Calculations on the (010) surface of RbK2Cl3 (Immm) (6.4 Å film) with r²SCAN yield a surface energy of 0.1 J m⁻².